DFT results

We ran LAK on r2SCAN geometries on an O atom (bonded to 2 In and 1 Ga; 3.50 Å from the defect) at an O vacancy holding one H (charge +1; as H on metal; the missing O was bonded to 2 In and 1 Ga; nearest metals Ga at 1.9 Å, In at 2.4 Å, In at 2.9 Å, Zn at 3.3 Å and Zn at 4.0 Å) in amorphous InGaZnO4 of low density (4.75 g/cm³) (remark: such values missed their lab check; a learned potential made the glass) and found that its NQCC C_Q for ¹⁷O is 4.47 MHz.